Calculated properties

## fluorine-doped silicate glass (SiOF) with 7 at% F (Si₃₆F₈O₆₈ supercell), reaction Si-F + H2S → Si-SH + HF of one molecule with one Si-F bond, at one 1.58 Å bond picked as typical, with the attacked Si bonded to F at 1.58, O at 1.60, O at 1.62 and O at 1.62 Å, and the leaving F to 1 Si, in the product
r2SCAN+rVV10 results
remark: the glass is a bond-switching model
interatomic distance from the attacked Si center to the S of the reacting molecule: 2.09 Å